First-principles data

LaPt2Ge2 (I4/mmm, No. 139) by optB88-vdW -> DOS within ~0.2 eV of E_F 0.630 states/eV per atom
ZrSn2S2Se4 (C2/m, No. 12) by optB86b-vdW (remark: doubtful: the gap is so narrow that the bands may be inverted) -> electron band mass 0.89 m₀
PtPdSn (C2/m, No. 12) by PET-OMat-S (machine-learned potential) (remark: without LO-TO splitting) -> highest phonon wavenumber at q = 0 (without LO–TO splitting) 160 cm-1
YAuAgIn (F-43m) by PET-OMat-S (machine-learned potential) -> frequency of the lowest Γ-point optical mode (negative values denote imaginary frequencies) 71.76 cm-1
GeSi7 (Amm2, No. 38) by MS2 -> computed lowest direct band-gap energy E_dir 1.093 eV
Li2CdSnBr6 (R3, No. 146), biaxial ε_∥ = -1.5%, (10-10) plane by PBEsol -> E_strain 1.423 meV/atom, ⟨σ_∥⟩ (tension positive) -0.570 GPa
Si (C2/m), at 1 GPa by PBEsol (remark: doubtful: the gap is so narrow that the bands may be crossed or inverted) -> computed lowest direct band-gap energy E_dir 0.400 eV [observed: Si (diamond, Fd-3m) at ambient pressure: smallest direct gap 3.4 eV (approximate)]
Si4Ge3Sn (R3m, No. 160) by HSE12 -> computed lowest direct band-gap energy E_dir 0.649 eV
Zr3In (P6_3/mmc, No. 194) by PET-OMAD-S (machine-learned potential) -> single-crystal elastic constant C44 40.43 GPa, polycrystalline Poisson's ratio ν (Hill average) 0.316, polycrystalline longitudinal elastic wave velocity v_l 4.554 km s⁻¹, transverse acoustic velocity v_T in polycrystalline form 2.363 km s⁻¹, Debye temperature from elastic wave velocities 282.8 K
InAlSe2 (C2/c, No. 15) by r2SCAN -> transverse acoustic velocity v_T in polycrystalline form 1.582 km s⁻¹, Debye temperature from elastic wave velocities 173.8 K
Zr4SiGe (Imma, No. 74) by PBEsol -> enthalpy of formation -0.74 eV per atom
TiF (R-3m), +1% biaxial strain in the (0001) plane by r2SCAN -> computed electronic band gap 0.00 eV